First-principles data

Co3N (P6322), spins ferromagnetic
functional: PBEsol
E_form: -0.05 eV/atom

IrKCs2O6 (Fm-3m, #225)
functional: r2SCAN
average volume per atom: 18.3 A^3/atom

In2AgNaSe4 (Ama2, #40)
functional: r2SCAN
remark: doubtful: it includes the strain energy of another functional's geometry
total-energy difference E − E(ordered I-4): 67.64 meV/atom

LaNi5 (lanthanum pentanickel) (P6/mmm, #191), using the PuNi5 cell parameters
functional: PBEsol
average nearest-neighbor distance ⟨dNN⟩: 2.453 angstrom
⟨d⟩ from the La site to its 18 NNs: 2.982 angstrom

InTiSc2 (P4/mmm, #123)
functional: HSE06
remark: without LO-TO splitting
maximum zone-center phonon frequency (no LO-TO splitting): 245 cm⁻¹

BeMg5SSe5 (R3, #146)
functional: HSE06
bulk modulus K: 55 GPa

Ti4O5 (I4/m, #87), (100) biaxial strain, ε = -2%
functional: MS-B86bl
average DOS within approximately ±0.2 eV of the Fermi level: 0.431 states/eV per atom
E_strained − E_unstrained: -0.141 meV/atom
mean in-plane stress σ∥ (positive = tensile): -4.119 GPa

Ga2CaSr2As4 (C2/m, #12), (001) biaxial strain, ε = -2.4%
functional: MACE-MPA-0 (machine-learned potential)
E_strained − E_unstrained: 8.251 meV/atom
mean in-plane stress σ∥ (positive = tensile): -2.229 GPa